Within r²SCAN on r²SCAN+rVV10 geometries, the reaction Si-H + HF → Si-F + H2 of one molecule with one Si-H bond in hydrogenated amorphous SiC with 42 atomic percent hydrogen (simulated as Si₄₀C₄₄H₆₀) (one typical site, r(Si–H) = 1.48 Å, CN of attacked Si = 1 H + 3 C, CN of leaving H = 1 Si) (remark: barely checked against measurements; the glass is a bond-switching model; probably about 0.2 eV too low, to judge by coupled cluster on molecules) is found to have a ΔE‡ (relative to the separated gas molecule and glass) of 1.61 eV and an activation energy relative to the molecule's lowest-energy state next to the bond of 1.83 eV.
the elementary step Al(Me-AMD)I* → AlI* + Me-AMD* over the Al–Co-terminated (110) surface of CoAl (Me-amd: N,N'-dimethylacetamidinate) was studied in harmonic transition-state theory on RPBE//rev-vdW-DF2 (remark: the barrier may be far too high, as the path may not begin at the reactant's lowest pose), where its log10 of the reverse rate constant in s⁻¹ at 300 °C, per site at unit coverages equals 8.2.
Within transition-state theory on r²SCAN-D4//PBE0-D3(BJ), the gas-phase reaction V(OMe)4 → VH(OMe)3 + HCHO (remark: not checked against measurements; the saddle lies below the separated products) is found to have a log10[k∞(200 °C)/s⁻¹] of -11.6, a log10[k∞(300 °C)/s⁻¹] of -7.1 and a log10[k∞(400 °C)/s⁻¹] of -4.0.
the electron-induced loss of a singly charged bromine cation from gas-phase WBr₅ leaving neutral WBr₄ and 2 free electrons was studied in ωB97M-V//ωB97X-D3(BJ) (remark: not checked against measurements), where its reaction threshold energy from thermochemistry at 0 K equals 13.52 eV.
a bilayer of α-In2Se3-type Ga2S3 (fourfold side down) on α-In2Se3-type Ga2S3 (fourfold side up) in AcBbA BaAcB stacking (anion positions in capital letters, lowest atomic plane first) was studied in rev-vdW-DF2 (remark: not checked against measurements), where its wavenumber of the rigid-layer shear mode equals 14.4 cm⁻¹ and its interlayer breathing mode frequency in the rigid-layer approximation equals 28.7 cm⁻¹.
Within HSE06 on r²SCAN geometries, an In atom (bonded to 5 O; 3.79 Å from the defect) at an O vacancy holding one H (charge -1; as H on metal; the missing O was bonded to 1 Ga and 2 Zn; nearest metals Zn at 1.8 Å, Zn at 2.5 Å, Ga at 2.7 Å, Zn at 3.4 Å and Ga at 3.8 Å) in reduced-density amorphous InGaZnO₄ (ρ = 5.53 g cm⁻³) (remark: such values missed their lab check, which had only other elements; a learned potential made the glass; metals trap two of the electrons, and in HSE06 such forms are almost never as stable as charge +1) is found to have a ¹¹⁵In NMR quadrupolar coupling parameter C_Q of -284 MHz.
Within PBEsol on r²SCAN+rVV10 geometries, a free-standing (011) film of 3 cation layers cut from polar orthorhombic (Pca21) HfO2 (polar axis c, bare, faces named by its polarization as cut) (remark: not checked against measurements; the film left that phase as it relaxed, and what it became depends on the search) is found to have a surface excess energy per unit area relative to the parent crystal, averaged over both sides of 1.469 J/m², an E_rel (reference: bulk monoclinic P21/c) of 1194.9 meV per cation and a ΔE_vac (P+ surface minus P− surface) of -1.36 eV.
SiH₄ on a GaN(0001) slab with 75% as many Cl as top Ga atoms (non-dissociative adsorption, θ = 0.95 nm⁻²) was studied in r²SCAN+rVV10 (remark: the slab has an unscreened polarization field), where its minimum non-bonding separation of adsorbate Si from surface Cl equals 3.65 angstrom and its largest change in Si-H bond length on adsorption equals 0.002 angstrom.
Within r²SCAN+rVV10 on rescaled r²SCAN geometries, an interstitial nitrogen atom in niobium metal in Im3̄m, no. 229 (in equilibrium with NH₃ and H₂ at 1 bar each, compound phases excluded) (remark: the same calculation in r2SCAN missed its lab check on heats of solution; beyond the dilute limit, so only a formal value) is found to have a log₁₀ solubility of N (N/host atomic ratio) at 100 °C of 32.9, a log₁₀ solubility of N (N/host atomic ratio) at 400 °C of 19.0 and a log₁₀ solubility of N (N/host atomic ratio) at 800 °C of 12.8.
Within ωB97M-V without VV10//ωB97X-D3(BJ), gaseous SiMe(OMe)3 (name: trimethoxy(methyl)silane) (remark: not checked against measurements) is found to have an electronic contribution to the mean static polarizability of 12.7 Å³.
Within a collision-limit estimate on ωB97M(2)//PBE0-D3(BJ), the gas-phase reaction Cu(hfac)(PEt3) → Cu(hfac) + PEt3 (hfac: hexafluoroacetylacetonato) (remark: not checked against measurements) is found to have a log10 of the upper limit to the high-pressure-limit rate constant (s⁻¹) at 200 °C of -5.8, a log10 of the upper limit to the high-pressure-limit rate constant (s⁻¹) at 300 °C of -1.5 and a log10 of the upper limit to the high-pressure-limit rate constant (s⁻¹) at 400 °C of 1.6.
a freestanding Hf₀.₅Zr₀.₅O₂ membrane with (1̄01) faces and 8 cation layers, derived from the monoclinic P21/c polymorph (alternating Hf/Zr planes, under +1.5% in-plane biaxial strain, no adsorbates) was studied in LDA on r²SCAN+rVV10 geometries (remark: not checked against measurements), where its surface energy σ (mean of both faces, relative to the equally strained crystal) equals 1.49 J/m², its excess energy over the strain-free bulk monoclinic polymorph (P21/c) equals 458.6 meV per cation, its E_rel of the parent bulk at equal strain (ref. unstrained bulk m-phase, P21/c) equals 40.0 meV per cation and its vacuum-level difference ΔE_vac between the two sides (absolute value) equals 0.00 eV.
Within a collision-limit estimate on ωB97M-V//PBE0-D3(BJ), the gas-phase reaction ZrCl4(PH3) → ZrCl4 + PH3 (remark: not checked against measurements; at the collision or kT/h limit) is found to have a log10 of the upper limit to the high-pressure-limit rate constant (s⁻¹) at 300 °C of 13.1.
the first transition state in the aqueous cleavage of the Si-N bond of SiCl(OH)2-NHSiH3 (a cluster model of nitride with leftover Cl) by HF (3 further explicit waters, etchant at 1 mol/L, associative path; at this point: Si-F forms and 2 H transfers) was studied in B3LYP-D4/C-PCM, where its interatomic distance r(Si-N) for the bond to the departing group equals 1.703 angstrom, its imag. freq. (abs. value) equals 187 cm⁻¹, its silicon–fluorine separation along the forming bond equals 2.298 angstrom and its angle between the incoming and leaving groups at the reaction center equals 83 degrees.
Within PBE0-D3(BJ), the gas-phase reaction Si(OMe)3(OiPr) → Si(OMe)2(OiPr) + OMe is found to have an interatomic distance from silicon to the oxygen atom of the leaving ligand in the reactant of 1.626 angstrom, a total Wiberg-Mayer bond order to the dissociating ligand of 0.76, a relaxed force constant (1/compliance constant) of the scissile bond of 491 N/m, a q_Bader(leaving ligand) in the reactant of -0.82 e and an electronic bond dissociation energy without fragment relaxation of 516 kJ/mol.
Within r²SCAN + transition-state theory with a kT/h prefactor, non-defect O atom near the interface of a-In₃GaZn₂O₈ with an a-Al₂O₃ overlayer (2.1 Å into the amorphous Al2O3 from interface 2, total charge +1, reaction: O-H → H on another O, sought towards the channel's middle) (remark: one path at one site in one model; not checked against measurements) is found to have a log10 of the zero-point-energy-corrected forward reaction frequency in Hz (s⁻¹) at 125 °C of 4.5 and a log10 of the zero-point-energy-corrected forward reaction frequency in Hz (s⁻¹) at 400 °C of 8.2.